We ran PBEsol on MoW2Nb (space group P2/m, No. 10) ((001) in-plane biaxial strain of -1%) and found that its near-Fermi-level density of states (DOS, window half-width ≈ 0.2 eV) is 0.418 states/eV per atom, its Fermi-surface average of vF is 7.797 10⁵ m/s, its strain energy is 4.724 meV per atom and its avg. in-plane stress (+ = tension) is -4.705 GPa.
We ran SevenNet-0 (machine-learned potential) on Cu3IrN (space group Pm-3m, No. 221) and found that its polycrystalline P-wave velocity is 4.767 km/s, its aggregate shear-wave velocity VS is 2.012 km/s and its θD from elastic constants is 297.3 K.
We ran PBE on MgZn3O4 (space group P3m1) (-1.5% biaxial strain in the (0001) plane) and found that its volume per atom is 12 A^3/atom.
We ran PBE on WOS (space group Cmmm) and found that its calculated Eg is 0.0 eV.
We ran MACE-MPA-0 (machine-learned potential) on Sn2Ag3Co3 (space group R3m, No. 160) and found that its ΔHf is 0.3 eV/atom.
When Cu2HfSc (space group P4/mmm, No. 123) ([100] axis strained uniaxially by +1%) is calculated with LDA, the volume per atom is 16 A^3/atom.
We ran GW (G₀W₀@PBE) on ordered Sn0.75Si0.25O2 (space group C2/m, No. 12) and found that its calculated Eg is 3.1 eV.
We ran PBE on a sheet of In6Se5S and found that its calculated Eg (direct) is 1.633 eV.